DFT results

Within HSE06-D3(BJ)//r2SCAN+rVV10, the etch step (*N)2SiF2 + HF(g) + HF(g) → (*N)SiF3 + *NH + HF(g) (HF breaking the Si-N back bond, with a second HF as the proton's relay; once the site has reacted with 1 HF) on a-Si3N4 with 4.3 NH2/nm² and 4.3 NH/nm² (attack on the 1.71 Å bond of the Si with pre-reaction bonds to F (1.59, 1.60 Å) and N (1.71, 1.73 Å), in a cell of 1.16 nm²) (remark: its edge-sharing tetrahedra may be unusually reactive; one patch of a glass that a learned potential made; one site of one small amorphous model; the surface is metastable, as it has a lower form) is found to have a computed band gap E_g of the thin slab after reaction (surface states included, any gas-phase product removed) of 4.61 eV, a highest occupied orbital energy ε_HOMO of the slab relative to E_vac (post-step, any volatile product removed) of -5.73 eV and an E_LUMO − E_vac of the slab (after the step, any gaseous product desorbed) of -1.12 eV.